Calculated properties

r2SCAN gives monoclinic Y₄Al₂O₉ a magnetization M of 0.00 μB/atom. r2SCAN+rVV10 predicts that Ge₃LiTe₄ (Amm2) has a degree of elongation of the equilibrium particle shape of 1.21, an equilibrium morphology flatness of 1.012, a percentage of total facet area from the dominant form in the equilibrium morphology of 24 %, a weighted surface energy of the Wulff shape of 0.38 J/m², a formation energy of a 5 nm nanoparticle of -0.146 eV/atom and a Wulff shape sphericity Ψ of 0.92. PBEsol predicts that V₂Sb (vanadium antimonide) (I4/mmm) has a magnetization M of 0.00 μB/atom. r2SCAN, against HSE06's band edges predicts that interstitial Co in Mg2Si (Fm-3m) has a donor energy level below the bottom of the conduction band of 0.06 eV and a depth of the defect's deepest level from the nearer band edge of 0.06 eV. r2SCAN gives AsS₂Y₃ (Immm) a theoretical band gap of 0.00 eV. r2SCAN+rVV10 gives RuVTe₃ (ruthenium vanadium telluride) (P2₁/m) (remark: the magnetic order is undecided) a highest magnetic moment on any atom of 0.30 Bohr magnetons, a magnetization of 0.00 T, a magnitude of the spin polarisation P at the Fermi energy of 0.00 % and a ferromagnetic stabilization energy relative to the lowest competing magnetic order of -1 meV per magnetic atom. the study of adsorption in HSE06 (starting from r2SCAN+rVV10's structures) gives the (210) face of InBF₄ (indium(I) tetrafluoroborate) (Pnma) a CO adsorption energy (HSE06) of -0.06 eV. r2SCAN gives the (310) surface of Y8C3O2 (C2/m) a surface formation energy of 1.17 J/m². r2SCAN+rVV10 gives AgIn3As2Te2 (C2) a shear modulus of elasticity of 19 GPa and an elastic modulus (E) of 50 GPa. r2SCAN gives CaCu₄Sn₂ intermetallic (I4/mcm) a volume per atom of 17.8 A^3/atom. r2SCAN predicts that the (010) face of Ba₅In₂O₂ (barium indium oxide) (C2/m) (remark: on (010), N next to Ba, H to Ba and O) has a ΔE‡_diss(NH₃*, r²SCAN) of 0.62 eV and a DFT-r2SCAN transition-state energy for bond cleavage in NH₃ of -0.03 eV. HSE06 gives O₄Y₂ (C2/m) a theoretical minimum vertical gap between the valence and conduction bands of 5.96 eV and a theoretical band gap with SOC of 5.80 eV. r2SCANh predicts that ReAlGe (I4mm) has a theoretical band gap of 0.66 eV. r2SCAN predicts that TiWNi₆ intermetallic (P6̄m2) has a volume per atom of 11.5 A^3/atom. r2SCAN predicts that the (001) face of Zr₄ZnGa₃ intermetallic (Pmm2) has a surface formation energy of 1.49 J/m². HSEsol gives FeTi₁₆Sn₃O₄₀ (iron titanium tin oxide) (P1) a crystal density of 4.86 g/cm3 and an energy relative to the most stable decomposition products of 50 meV/atom. r2SCAN predicts that Ce₂NiGa₁₂ intermetallic (P4/nbm) has a crystal density of 7.01 g/cm3, an energy relative to the most stable decomposition products of -5 meV/atom, a cohesive energy Ec of 3.56 eV/atom and a density of states at the Fermi energy of 0.30 per eV per atom. r2SCAN predicts that interstitial P in Nb4N5 (I4/m) (remark: with one Nb atom pushed out of its site, with the framework broken) has a single-atom phosphorus binding energy in the host of -3.69 eV. r2SCAN gives Y₆IrO₁₂ (yttrium iridium oxide) (R3̄) a shear modulus of elasticity of 72 GPa and an elastic modulus (E) of 186 GPa. r2SCAN+rVV10 predicts that SrNi₃B (strontium nickel boride) (Imma) has a formation energy of -0.20 eV/atom. r2SCAN gives quadruple perovskite Cu₃Fe₄O₁₂Y(211) (Im3̄) a surface formation energy of 1.27 J/m². r2SCAN predicts that HgCrO4 (Cmcm) has a volume per atom of 15.0 A^3/atom. r2SCAN gives Co19Si8B4 (C2) a lowest formation energy of an AB + BA antisite defect pair of 1.22 eV. r2SCAN gives the (110) face of Fe₂TiAl intermetallic (Fm3̄m) (slab: large) a DFT-r2SCAN adsorption energy of atomic fluorine of -1.871 eV. r2SCAN gives AgMgGaTe3 (Cc) a r2SCAN electronic dielectric constant of 7.71. r2SCAN+rVV10 predicts that Er₆CoTe₂ (erbium cobalt telluride) (Amm2) (remark: 4f moments left out; the magnetic order is undecided) has a magnetization M of 0.00 μB/atom. r2SCAN predicts that Bi₁₂MnTa₃O₂₈ (bismuth manganese tantalum oxide) (P1) (remark: the magnetic order is undecided) has a magnetization M of 0.05 μB/atom. r2SCAN predicts that Sr₅CuNb₃₆O₉₆ (strontium copper niobium oxide) (P1) (remark: the magnetic order is undecided) has a magnetization M of 0.01 μB/atom. HSE06 predicts that NaCaLuF6 (P3) has a theoretical band gap of 9.82 eV. r2SCAN gives Ti3Rh2 (P4/mmm) a magnetization M of 0.00 μB/atom. r2SCAN+rVV10 predicts that TaPdPt₂ intermetallic (Pmmn) has a crystal density of 18.41 g/cm3, an energy relative to the most stable decomposition products of -34 meV/atom, a cohesive energy Ec of 6.99 eV/atom and a density of states at the Fermi energy of 0.40 per eV per atom. r2SCAN gives MnCo₃Si₄ (manganese cobalt silicide) (R3) a crystal density of 6.62 g/cm3, an energy relative to the most stable decomposition products of 33 meV/atom, a cohesive energy Ec of 4.91 eV/atom and a density of states at the Fermi energy of 0.07 per eV per atom.